Calculated properties

[DFT (PBE)] CeCu3Al6 (space group Amm2): largest atom-resolved magnetic moment = 0.63 Bohr magnetons, magnetization = 0.05 T, abs((N_↑ − N_↓)/(N_↑ + N_↓)) at EF = 46 %, E(lowest non-FM order) − E(FM) = 3 meV per magnetic atom
[r2SCAN+rVV10] sodium cobalt silicate (space group Pc): largest atom-resolved magnetic moment = 2.42 Bohr magnetons, magnetization = 0.00 T, E(lowest non-FM order) − E(FM) = -1 meV per magnetic atom [lab value: Na2CoSiO4 (phase not stated): ordered moment 2.7 μB (for Co, 1.2 K)]
[r2SCAN+U] YFe(BO3)2 (space group R32): largest atom-resolved magnetic moment = 4.06 Bohr magnetons, magnetization = 0.00 T, E(lowest non-FM order) − E(FM) = -42 meV per magnetic atom
[r2SCAN+U] Rb3MnF7 (space group P4/mbm) (remark: the magnetic order is undecided): largest atom-resolved magnetic moment = 2.50 Bohr magnetons, magnetization = 0.19 T, E(lowest non-FM order) − E(FM) = 0.0 meV per magnetic atom
[DFT (r2SCAN)] DyCuF6 (space group I4/m) (remark: 4f moments left out): largest atom-resolved magnetic moment = 1.25 Bohr magnetons, magnetization = 0.00 T, E(lowest non-FM order) − E(FM) = -11 meV per magnetic atom
[r2SCAN+U] AgFeCrF7 (space group Cc): largest atom-resolved magnetic moment = 4.03 Bohr magnetons, magnetization = 0.00 T, E(lowest non-FM order) − E(FM) = -48 meV per magnetic atom
[r2SCANh] CsRbAgF6 (space group I-4m2): largest atom-resolved magnetic moment = 0.39 Bohr magnetons, magnetization = 0.00 T, E(lowest non-FM order) − E(FM) = -1 meV per magnetic atom
[r2SCAN+rVV10] CuFeI4 (space group I-42m): largest atom-resolved magnetic moment = 3.65 Bohr magnetons, magnetization = 0.00 T, E(lowest non-FM order) − E(FM) = -25 meV per magnetic atom
[r2SCAN+U+rVV10] CsFe2OCl5 (space group C2/m): largest atom-resolved magnetic moment = 3.75 Bohr magnetons, magnetization = 0.00 T, E(lowest non-FM order) − E(FM) = -114 meV per magnetic atom
[DFT (r2SCAN)] Mn2Cr4SeS7 (space group R3m): largest atom-resolved magnetic moment = 4.11 Bohr magnetons, magnetization = 0.53 T, E(lowest non-FM order) − E(FM) = -6 meV per magnetic atom [lab value: MnCr2S3.5Se0.5 (alloy, spinel, Fd-3m): saturation moment per atom 0.457 μB (1.5 K, extrapolated to zero field)]
[DFT (r2SCAN)] La6Co13In (space group I4/mcm): largest atom-resolved magnetic moment = 1.89 Bohr magnetons, magnetization = 0.63 T, abs((N_↑ − N_↓)/(N_↑ + N_↓)) at EF = 24 %, E(lowest non-FM order) − E(FM) = 10 meV per magnetic atom
[DFT (r2SCAN)] CaCu3O4 (space group P4/mmm): largest atom-resolved magnetic moment = 0.66 Bohr magnetons, magnetization = 0.00 T, abs((N_↑ − N_↓)/(N_↑ + N_↓)) at EF = 0.0 %, E(lowest non-FM order) − E(FM) = -45.8 meV per magnetic atom